First-principles data

In$_4$Ga$_2$Al$_3$Sb$_3$As$_6$ (space group Cm) / DFT-HSE06 (remark: doubtful: it includes the strain energy of another functional's geometry) / mixing energy relative to Ga$_2$AlSbAs$_2$ and In$_2$AlSbAs$_2$ in the P3m1 structure 3.417 meV per atom
In$_5$GaAl$_3$Sb$_3$As$_6$ (space group P31m) / DFT-PBEsol / mixing energy relative to Ga$_2$AlSbAs$_2$ and In$_2$AlSbAs$_2$ in the P3m1 structure -4.229 meV per atom